Computed values

Calculations on the reaction Ru(acac)2(CO)2* + H* → Ru(acac)(CO)2* + Hacac* on Ru(0001) (Hacac: acetylacetone (enol), acac: acetylacetonate) with optB88-vdW//rev-vdW-DF2 (remark: the same calculation in rev-vdW-DF2 missed its lab check; a lower path, on which other bonds change too, may exist; only an estimate, as no saddle converged) yield an activation energy E_a (reference: reactants adsorbed separately) of 1.07 eV.
With RPBE//rev-vdW-DF2, we obtain for the conversion of adsorbed MoO2F2 and adsorbed aluminum into adsorbed MoO2F and adsorbed AlF on Mo(110) an activation energy E_a (reference: reactants adsorbed separately) of 0.15 eV.